[r²SCAN] Mg3Pd2PtIn3 (No. 189): absolute value of eQV_zz/h at the indium nucleus = 94.3 MHz, maximum indium nuclear quadrupole resonance (NQR) frequency = 15.4 MHz
[HSE] MnInZrF7 (Cmcm): theoretical direct band gap = 5.13 eV
[r²SCAN] Ca2AgSn3 (Cm): average Bader volume of Ca = 15.6 Å³, average Bader volume of Ag = 26.8 Å³, average Bader volume of Sn = 33.6 Å³
[r²SCAN+rVV10] K4TlI5 (I4/m): average electron effective mass = 0.48 m_e
[r²SCAN] Ba3In5 (No. 63): first-neighbor distance r(In–In) = 3.04 Å, first-neighbor distance r(Ba–In) = 3.55 Å
[r²SCAN+U+rVV10] RbHg2MnBr8 (No. 2): hole effective mass at 13° from the normal to the ab plane = 0.81 m_e, mh* at 14° from [1−10] = 1.7 m_e, mh* at 6° from [110] = 8.0 m_e
[r²SCAN] Zr(SeO4)2 (Pnma): electron DOS mass mde = 0.90 m_e, NC (300 K) = 2.1e+19 per cm³, E_CB2 − E_CB1 = 0.15 eV, mh* = 3.4 m_e, m*_DOS,h = 3.7 m_e, valence-band effective DOS at room temperature = 1.8e+20 per cm³
[r²SCAN+U] Rb2CeCu3F12 (No. 166): energy above the hull (EAH) = 51 meV/atom, density ρ = 4.22 g cm⁻³